compound, case, method, remark, result
gaseous IrH2, name: iridium dihydride, B2GP-PLYP-D3(BJ)//ωB97X-D3(BJ), not checked against measurements, vertical ionization energy 8.87 eV; adiabatic ionization energy 8.80 eV; EA (vertical) 1.01 eV
gaseous B(O)Me, name: methyloxoboron, B2GP-PLYP-D3(BJ)//ωB97X-D3(BJ), not checked against measurements, vertical ionization energy 12.65 eV; adiabatic ionization energy 12.13 eV
gaseous Ge(SiH3)3, name: tris(silyl)germanium, PBE0-D3(BJ)//ωB97X-D3(BJ), not checked against measurements, vertical ionization energy 7.65 eV; adiabatic ionization energy 7.10 eV; EA (vertical) 1.58 eV; adiabatic electron affinity EA_ad 2.50 eV; vertical electron detachment energy of the anion 3.35 eV
gaseous SiF(OH), name: fluoro(hydroxo)silicon, ωB97M-V//ωB97X-D3(BJ), not checked against measurements, vertical ionization energy 10.53 eV; adiabatic ionization energy 9.92 eV
gaseous CHCl, name: chloromethylene, CCSD(T)//ωB97X-D3(BJ), a ground state's spin is unsure; spin-contaminated, vertical ionization energy 9.69 eV; adiabatic ionization energy 9.13 eV; adiabatic electron affinity EA_ad 1.23 eV
gaseous Ta(NtBu)(OH)2, name: (tert-butylimido)dihydroxotantalum, ωB97M-V//ωB97X-D3(BJ), not checked against measurements, vertical ionization energy 7.43 eV; adiabatic ionization energy 6.94 eV; EA (vertical) 0.78 eV; adiabatic electron affinity EA_ad 0.89 eV; vertical electron detachment energy of the anion 0.97 eV
gaseous AcOH, name: acetic acid, CCSD(T)//ωB97X-D3(BJ), -, vertical ionization energy 10.93 eV; adiabatic ionization energy 10.61 eV
gaseous Fe(C2H4)(CO)3, name: tricarbonyl(ethylene)iron, ωB97M-V//ωB97X-D3(BJ), not checked against measurements; a ground state's spin is unsure, vertical ionization energy 7.29 eV; adiabatic electron affinity EA_ad 1.77 eV
gaseous PH2(OMe), name: methoxyphosphine, ωB97M-V//ωB97X-D3(BJ), not checked against measurements, vertical ionization energy 10.03 eV; adiabatic ionization energy 8.90 eV
gaseous Co(CO)2(NO)(PH3), name: dicarbonyl(nitrosyl)(phosphine)cobalt, ωB97M-V//ωB97X-D3(BJ), not checked against measurements; spin-contaminated, vertical ionization energy 7.95 eV; adiabatic ionization energy 7.04 eV; adiabatic electron affinity EA_ad 0.73 eV; vertical electron detachment energy of the anion 1.37 eV
gaseous La(OH)3, name: trihydroxolanthanum, PBE0-D3(BJ)//ωB97X-D3(BJ), not checked against measurements, vertical ionization energy 9.66 eV; adiabatic ionization energy 8.95 eV; EA (vertical) 0.26 eV; adiabatic electron affinity EA_ad 0.33 eV; vertical electron detachment energy of the anion 0.50 eV
gaseous CHBr3, name: tribromomethane, PBE0-D3(BJ)//ωB97X-D3(BJ), -, vertical ionization energy 10.02 eV
gaseous Si(CF3)4, name: tetrakis(trifluoromethyl)silane, B2GP-PLYP-D3(BJ)//ωB97X-D3(BJ), not checked against measurements, vertical ionization energy 12.90 eV; vertical electron detachment energy of the anion 3.33 eV
gaseous TiMeF3, name: trifluoro(methyl)titanium, PBE0-D3(BJ)//ωB97X-D3(BJ), not checked against measurements, vertical ionization energy 11.14 eV; adiabatic ionization energy 10.19 eV; EA (vertical) 0.46 eV; adiabatic electron affinity EA_ad 1.21 eV; vertical electron detachment energy of the anion 1.97 eV
gaseous AlH(nPr), name: hydrido(propyl)aluminium, CCSD(T)//ωB97X-D3(BJ), not checked against measurements, vertical ionization energy 7.14 eV; EA (vertical) 0.68 eV; adiabatic electron affinity EA_ad 1.08 eV; vertical electron detachment energy of the anion 1.33 eV
gaseous InF3(NHMe2), name: (dimethylamine)trifluoroindium, B2GP-PLYP-D3(BJ)//ωB97X-D3(BJ), not checked against measurements, "vertical ionization energy 11.74 eV; ionization energy (adiabatic, cation in loosely held pieces) 9.26 eV; adiabatic electron affinity EA_ad 1.17 eV; vertical electron detachment energy of the anion 2.51 eV"